Computed values

Formula  Symmetry  System  Method  Remark  Result
MnCo2Se6  C2/m  sheet, 1 layer  DFT-LDA  -  enthalpy of formation -0.3 eV atom⁻¹
HfZr2NbN4  R-3m  C substituting for N (next to 3 Hf and 3 Zr), 6.25% C  r2SCAN meta-GGA  -  electronic density of states near the Fermi level (within about 0.4 eV) 0.295 states/eV per atom
In$_{8}$P$_{4}$As$_{3}$Sb  P3m1  Se$_{\mathrm{As}}$ defect (site 3 of 3), 1 of 9 replaced  mBEEF  doubtful: it includes the strain energy of another functional's geometry  substitutional energy 0.4 eV
cadmium diarsenide  P4$_{1}$2$_{1}$2  (0 0 1)-oriented surface, 15.5-Å-thick slab  DFT-LDA  -  valence band maximum below the vacuum level 4.8 eV
SnGeSi$_{6}$  Pmm2  In$_{\mathrm{Ge}}$ defect, 1 of 4 replaced  r²SCAN+rVV10  doubtful  substitutional energy 1.0 eV
Ge$_{5}$Si  P2$_{1}$  (1 0 0)-oriented surface, H-terminated 11.8 Å slab  r²SCAN+rVV10  doubtful: it includes the strain energy of another functional's geometry  γ (relative to bulk and molecular H$_{2}$) 0.392 J/m2
Al2B2P3Sb  R3m  neutral Sb-on-P antisite (site 3 of 3), 32-atom cell, from the pure elements  DFT (PBEsol)  -  formation enthalpy 0.5 eV
SrHOI  P6$_{3}$mc  S$_{\mathrm{I}}$ defect, 1 of 8 replaced  DFT-LDA  -  substitutional energy 2.5 eV
inverse Heusler Mn$_{2}$CoGe  -  (1 1 0)-oriented surface, 8.0-Å-thick slab  DFT-LDA  doubtful  electronic density of states near the Fermi level (within about 0.2 eV) 0.959 states/eV per atom; maximum site-projected spin moment 2.823 μB
Sr$_{6}$Mg$_{2}$N  Fm$\bar{3}$m  neutral Sr$_{\mathrm{i}}$ defect, 36 atoms per supercell  DFT-LDA  -  electronic density of states near the Fermi level (within about 0.4 eV) 0.945 states/eV per atom
KRhF$_{6}$  R$\bar{3}$m  -  SevenNet-l3i5 (machine-learned potential)  -  compression modulus 16 GPa
CsHg$_{2}$GaSe$_{4}$  I222  (1 0 0)-oriented surface, 13.3-Å-thick slab  MS0  doubtful: it includes the strain energy of another functional's geometry  surface formation energy 0.3 J/m2
In7AlAs5Sb3  Pm  neutral In interstitial, 32-atom cell, from the pure elements  SCAN+rVV10  doubtful: it includes the strain energy of another functional's geometry  formation enthalpy 2.2 eV
TlAsTe2  R3m  neutral Te vacancy (site 2 of 2), 28-atom cell, from the pure elements  SevenNet-l3i5 (machine-learned potential)  -  formation enthalpy 0.6 eV
CrGaAl2  I4/mmm  Co substituting for Cr, 1 in 8  MACE-MPA-0 (machine-learned potential)  -  substitutional energy -0.2 eV
Ir$_{2}$ZnGa  P4/mmm  (1 1 0)-oriented surface, 10.6-Å-thick slab  MACE-MPA-0 (machine-learned potential)  -  surface formation energy 1.8 J/m2
Mg$_{6}$La$_{2}$Ge$_{3}$  P$\bar{6}$2m  (10$\bar{1}$0)-oriented surface, 7.1-Å-thick slab  r²SCAN+SOC  -  vacuum work function 3.7 eV
MgScNi  Cmcm  (0 0 1)-oriented surface, 3.8-Å-thick slab  HSEsol  doubtful: it includes the strain energy of another functional's geometry  surface formation energy 1.4 J/m2
L12 Fe$_{3}$Pt  -  Sb$_{\mathrm{Pt}}$ defect, 1 of 8 replaced  DFT (PBEsol)  -  substitutional energy 0.4 eV
ZrGeSSe$_{3}$  Cmc2$_{1}$  -  vdW-DF3-opt1  doubtful: it includes the strain energy of another functional's geometry  enthalpy of formation -0.9 eV atom⁻¹
FePt$_{2}$Ni$_{2}$  R3m  (11$\bar{2}$0)-oriented surface, 8.0-Å-thick slab  r2SCAN meta-GGA  -  net magnetic moment μ 1.1 Bohr magnetons per atom
NbCr$_{2}$Se$_{5}$S  Cm  -  r²SCAN+rVV10  -  density 5.537 g/cm^3; ⟨d$_{NN}$⟩ 2.465 Å; length of lattice vector a 13.25 Å; lattice parameter b 3.515 Å; cell length c 8.377 Å; conventional-cell β 106.5 °
Ga$_{5}$N$_{2}$PAs$_{2}$  R3m  (11$\bar{2}$0)-oriented surface, 3.6-Å-thick slab  DFT (PBEsol)  -  EA 3.6 eV
MnFe$_{3}$Co  Imm2  (0 1 0)-oriented surface, 3.5-Å-thick slab  HSEsol  doubtful: the result may owe much to the strain of another method's geometry  maximum site-projected spin moment 3.976 μB